HSE06 ΔSCF on r2SCAN geometries gives the nearest metal to an H on metal at an O vacancy holding one H (charge -1; with two electrons trapped on metals) in amorphous multicomponent oxide with In, Ga and Zn cations in a mole ratio of 3:1:2 (remark: not checked against measurements; a learned potential made the glass; most sites may ionize in a larger cell; some sites aren't minima in HSE06; some sites include a lasting rearrangement of the glass; most sites are probably less stable than at charge +1) a 1σ scatter in ΔE_B(In 3d) over 7 sites where the atom is In of 0.16 eV.